adjacent substitutional niobium (on the molybdenum site) and oxygen (on the selenium site) in free-standing monolayer 2H-MoSe2 by r²SCAN+rVV10 (remark: a lower bound, as the guest's own compounds aren't counted; not checked against measurements) => formation energy when neutral (Mo-rich, with Nb from bcc Nb and O from O2 gas) -3.38 eV, formation energy when neutral (Se-rich, with Nb from bcc Nb and O from O2 gas) -4.41 eV
substitutional fluorine on the sulfur sublattice of an unsupported 2H-MoS2 monolayer at 4% tensile biaxial strain by r²SCAN+rVV10 (remark: not checked against measurements) => formation energy when neutral (from F2 gas and α-S) -0.59 eV
an adatom of Fe on free-standing monolayer 2H-MoTe2 by r²SCAN+rVV10 (remark: the same atoms are lower as another defect; not checked against measurements) => formation energy when neutral (from bcc Fe) 3.21 eV
Fe replacing one Pd atom in isolated 1L pentagonal PdSe2 by r²SCAN+rVV10 (remark: a lower bound, as the guest's own compounds aren't counted; not checked against measurements) => formation energy when neutral (Se-rich, with Fe from bcc Fe) 0.37 eV, formation energy when neutral (Pd-rich, with Fe from bcc Fe) 0.88 eV
Cl_Se in free-standing monolayer 2H-WSe2 under 2% biaxial compressive strain by DFT-HSE06 (remark: a lower bound, as the guest's own compounds aren't counted; not checked against measurements) => formation energy when neutral (W-rich, with Cl from Cl2 gas) 0.51 eV, formation energy when neutral (Se-rich, with Cl from Cl2 gas) 1.46 eV
Ni on W's site beside an adatom of H in free-standing monolayer 2H-WS2 by DFT-HSE06 (remark: a hybrid suits the metal reservoir poorly; a lower bound, as the guest's own compounds aren't counted; not checked against measurements) => formation energy when neutral (W-rich, with Ni from fcc Ni and H from H2 gas) 4.28 eV, formation energy when neutral (S-rich, with Ni from fcc Ni and H from H2 gas) 1.54 eV
Se-substitutional In in freestanding ML 1T-PtSe2 by rev-vdW-DF2 (remark: depends on the cell's size; not checked against measurements) => formation energy when neutral (from solid In and solid Se) 1.57 eV
W on Hf's site beside a vacancy of S in free-standing monolayer 1T-HfS2 by r²SCAN+rVV10 (remark: depends on the cell's size; not checked against measurements) => formation energy when neutral (from bcc W, hcp Hf and α-S) 7.66 eV